| compound | space group | functional | remark | DD-r2SCANH minimum direct gap minus fundamental gap [eV] |
|---|---|---|---|---|
| Nd2O2(O2) | C2/m | DD-r²SCANH | 4f levels left out | 0.21 |